First-principles data

Si in Fd-3m, ordered alloy with In on 1 of 16 Si sites, neutral Si15In cell of symmetry F-43m, in shear on (111) along [11-2], other stresses relaxed / HSE06 on r2SCAN geometries (remark: on a coarse k-mesh that may miss the band edges) / E_LUMO − E_HOMO at the r²SCAN σ_max (0 in case of carrier doping by the impurity) 0.00 eV
(122)-oriented twin boundary within monoclinic HfO₂ / HSE06 (remark: from thin grains and few k-points, so it can be tenths of an eV off) / calculated band gap 5.66 eV / highest occupied eigenvalue relative to the bulk VBM 0.05 eV / lowest empty level relative to the bulk CBM 0.03 eV
strontium titanate (SrTiO₃) in Pm-3m, cubic, cubic perovskite structure, in tension along [110], other stresses relaxed / r2SCAN (remark: in r2SCAN the structure is unstable, or nearly so, even before it's strained; run without spin, though a magnetic state lies lower at the highest stress; on a k-mesh that may miss the band edges) / calculated band gap at 0% tensile strain 2.25 eV / calculated band gap at 1% tensile strain 2.21 eV / calculated band gap at 2.5% tensile strain 2.14 eV / calculated band gap at 5% tensile strain 2.04 eV / calculated band gap at 7.5% tensile strain 1.94 eV / calculated band gap at 10% tensile strain 1.84 eV
rock-salt MgO Σ3 (11-1)/(-1-15)[1-10] asymmetric tilt grain boundary / HSE06 (remark: from thin grains and few k-points, so it can be tenths of an eV off; the two grains' band edges are offset, which narrows the gap) / calculated band gap 4.42 eV / highest occupied eigenvalue relative to the bulk VBM 0.11 eV / lowest empty level relative to the bulk CBM -1.49 eV
lithium niobate (LiNbO₃) in R3c, rhombohedral, LiNbO₃-type, (0001)[2-1-10] shear, other stress components relaxed / r2SCAN (remark: on a k-mesh that may miss the band edges) / calculated band-gap energy under 0% shear deformation 4.00 eV / calculated band-gap energy under 1.4% shear deformation 3.99 eV / calculated band-gap energy under 3.5% shear deformation 3.94 eV / calculated band-gap energy under 7% shear deformation 3.92 eV / calculated band-gap energy under 10.5% shear deformation 3.92 eV / calculated band-gap energy under 12.2% shear deformation 3.90 eV
germanium (Ge) in Fd-3m, cubic, under (001)[110] shear, all other stress components relaxed / r2SCAN (remark: on a k-mesh that may miss the band edges) / calculated band-gap energy under 0% shear deformation 0.31 eV / calculated band-gap energy under 1.4% shear deformation 0.24 eV / calculated band-gap energy under 3.5% shear deformation 0.00 eV / calculated band-gap energy under 7% shear deformation 0.00 eV / calculated band-gap energy under 10.5% shear deformation 0.00 eV / calculated band-gap energy under 14% shear deformation 0.00 eV
gallium nitride (GaN) in P6₃mc, hexagonal, wurtzite, uniaxial compression along [2-1-10], all other stress components relaxed / r2SCAN (remark: on a k-mesh that may miss the band edges; past the peak, where the crystal may have given way; past the first instability in r2SCAN) / calculated band-gap energy at 28% strain in compression 0.00 eV
(101)/[010] symmetric tilt GB of rutile SnO₂ / r2SCAN (remark: from thin grains and few k-points, so it can be tenths of an eV off) / calculated band gap 1.80 eV